compound & system & method & remark & stable charge across the gap of Al0.25Ga0.75N [e] \\
\hline
O atom taking the place of an N dangling-bond atom backed by two Si and one Ga, near the interface of Si$_{3}$N$_{4}$ deposited on polar-face Al$_{0.25}$Ga$_{0.75}$N & 1.3 Å into the amorphous Si3N4 from interface 1, the metal face, (0001), of Al0.25Ga0.75N against Si3N4 & r²SCAN & one site in one model; shallow levels aren't counted & 0.00 \\